LAK predicts that N4 Ti1 Zr3 (space group I4/mmm, #139) (remark: doubtful: it includes the strain energy of another functional's geometry) has an energy relative to the P4/mmm ordering of 3.411 meV/atom.
DFT-PBE predicts that Ta2O5 (tantalum pentoxide) (space group Cm, #8) (uniaxially strained by +1.6% along [001], zero transverse strain) has a CBM effective mass of 2.25 mₑ.
MACE-MPA-0 (machine-learned potential) predicts that Au1 In1 O2 (space group P63/mmc, #194) has a volume of 16 Å3/atom.
DFT-PBEsol predicts that N2 O1 Ti2 (space group Cmc21, #36) has a CBM effective mass of 0.93 mₑ.
PET-MAD-S 1.6 (machine-learned potential) predicts that Ge5 Si4 Sn1 (space group I-4, #82) (ε_[001] = +0.5%, uniaxial) has a volume of 23 Å3/atom.
DFT (r2SCAN) predicts that a sheet of AlPN2 (+0.8% biaxial strain in its plane) has a calculated VBM–CBM gap of 1.9 eV.
DFT-PBEsol gives Al3 In1 O6 (space group Cm, #8) ((010) biaxial strain, ε = +1.6%) a volume of 11 Å3/atom.
DFT (r2SCAN) gives Cr1 O3 V1 (space group R3c, #161) a DOS near E_F (about ±0.2 eV) of 0.354 states/eV per atom, a spin polarization ratio near the Fermi energy of -100 % and a maximum spin magnetic moment on a single atom of 2.201 μ_B.